DFT results

1. monoclinic Mg-Au-Ag compound Mg2Au3Ag4 [C2/m], neutral native Mg interstitial, 36-atom supercell: DFT (r2SCAN) (remark: doubtful: a label or description may not fit the structure that was computed) largest host-atom relaxation distance 2.843 angstrom
2. trigonal Sc-Co-Al-Sn compound Sc3CoAl3Sn2 [P31m], neutral Sn-on-Sc antisite, 27-atom supercell: DFT (r2SCAN) largest host-atom relaxation distance 0.063 angstrom